Formula, Case, Theory, Product-state length of the new C-Al bond [Å]
5-coordinate surface site on α-AlF3(01-12), "ligand transfer F* + Al(CH3)3 → CH3* + AlF(CH3)2, which hands CH3 to a top Al atom (originally bonded to 5 F), 1.92 nm² supercell", r2SCAN+rVV10, 1.96